Q: What does ωB97M-V/SMD//B3LYP-D4 give for TS3 of the aqueous Si(NH2)F2-N(SiH3)2 + H2O reaction assisted by H3PO4 (Si–N cleavage, cluster model of SiN_x) (3 further explicit waters, etchant at 1 mol/L, associative path; at this point: Si-O forms)?
A: The Wiberg bond index (WBI) for the Si-N bond to the departing group is 0.74, the intrinsic atomic orbital partial charge on the central silicon atom is 1.89 e, the IAO partial charge of the leaving nitrogen atom is -1.31 e and the Si-O Wiberg bond order (forming bond) is 0.08.

Q: What does ωB97M-V/SMD//B3LYP-D4 give for the second transition state in the aqueous cleavage of the Si-N bond of Si(NHSiH3)2F-NHSiH3 (a cluster model of silicon nitride) by OH⁻ with N(CH3)4⁺ (3 further explicit waters, etchant at 1 mol/L, its parts already together, associative path; at this point: H transfer)?
A: The Wiberg bond index (WBI) for the Si-N bond to the departing group is 0.50, the intrinsic atomic orbital partial charge on the central silicon atom is 1.77 e and the IAO partial charge of the leaving nitrogen atom is -1.03 e.

Q: What does ωB97M-V/SMD//B3LYP-D4 give for the fourth transition state in the aqueous cleavage of the Si-N bond of Si(OH)3-NH2 (a cluster model of silicon nitride) by OH⁻ (3 further explicit waters, etchant at 1 mol/L, associative path; at this point: Si-N breaks)?
A: The Wiberg bond index (WBI) for the Si-N bond to the departing group is 0.19, the intrinsic atomic orbital partial charge on the central silicon atom is 1.85 e and the IAO partial charge of the leaving nitrogen atom is -0.80 e.

Q: What does ωB97M-V/SMD//B3LYP-D4 give for the first activated complex formed as HF splits the silicon–nitrogen bond of Si(CH3)3-NHSiH3 (a cluster mimicking SiCN) in aqueous solution (3 further explicit waters, etchant at 1 mol/L, associative path; at this point: Si-F forms)?
A: The Wiberg bond index (WBI) for the Si-N bond to the departing group is 0.52, the intrinsic atomic orbital partial charge on the central silicon atom is 1.49 e, the IAO partial charge of the leaving nitrogen atom is -0.92 e and the Si-F Wiberg bond order (forming bond) is 0.09.